RPBE gives the (0 0 1) orthorhombic K<sub>2</sub>MgAu<sub>9</sub> surface [Pmm2] an adsorption energy of intact O<sub>2</sub> (RPBE) of -0.82 eV.